First-principles data

According to optB86b-vdW, rock-salt cadmium(II) selenide (+2% biaxial strain parallel to (001)) has a calculated band gap of 0.00 eV. As measured, unstrained CdSe (P63mc) has a band gap of 1.8 eV (0 K). At the r²SCAN+rVV10 level, InGa₂AlSb₄ (P4̄2m) (+1% biaxial strain parallel to (001)) shows an energy relative to the unstrained cell of 1.443 meV/atom and a mean in-plane stress, positive in tension of 0.756 GPa. According to r2SCAN, CsPN2 (Fd-3m) has a lowest optical phonon at the zone centre (negative if imaginary) of 150.5 cm⁻¹. According to HISS+SOC, ordered Si₀.₅Ge₀.₁₂₅Sn₀.₃₇₅ (Amm2) has a calculated smallest direct gap of 0.365 eV and a hole mass (harmonic mean over directions) of 0.124 m_e. At the r²SCAN+D3(BJ) level, BeZnAt₄ (C2) shows a volume of 39.3 Å³/atom. According to optB86b-vdW, Sc₄P₃Se (Pm3̄m) has a calculated band gap of 0.00 eV. At the EAM (force field) level, AlAu₂Cu₉ (P3̄m1) shows a volume of 13.2 Å³/atom. According to PBEsol, Cd₃GeN (Pm3̄m) has a bulk modulus of 83 GPa.